Calculated properties

compound	case	functional	remark	result
gaseous GeHCl	name: chlorogermylene	ωB97M-V//ωB97X-D3(BJ)	-	Ge 4p character of the added electron's orbital in the geometry-optimised anion 92 %; Cl 3p character of the added electron's orbital in the geometry-optimised anion 6 %; RMS radius of the excess-electron orbital in the relaxed anion 2.0 Å
stepped silicon (001)-(2×1) surface, rebonded SB edge structure, all other surface sites capped by H	reaction GeH3SiH3(g) → GeH3* + SiH3* (dissociative adsorption) at two neighbouring rebonded atoms at a step's foot (bare Si and bare Si), slab model with a 4.73 nm² lateral cell	transition-state theory on HSE06-D3(BJ)//r²SCAN+rVV10	r2SCAN+rVV10 missed its lab check on barriers	log10 of the rate constant in s⁻¹ from the adsorbed state at 800 °C 11.4; log10 of the rate constant in s⁻¹ from the adsorbed state at 1000 °C 11.5
alpha-quartz SiO2	F_O, charge state -1	r²SCAN	such values missed their lab check	initial-state chemical shift of the oxygen 1s binding energy for one atom 3.2 Å from the centre of the defect, referenced to the perfect lattice -1.02 eV; initial-state chemical shift of the oxygen 1s binding energy for one atom 3.3 Å from the centre of the defect, referenced to the perfect lattice -1.08 eV; initial-state chemical shift of the oxygen 1s binding energy for one atom 3.5 Å from the centre of the defect, referenced to the perfect lattice -0.85 eV
the gas-phase reaction [NbCl5]2 → 2 NbCl5	-	a collision-limit estimate on ωB97M-V//PBE0-D3(BJ)	not checked against measurements	upper limit of log10 k∞ (k∞ in s⁻¹) at 200 °C 12.8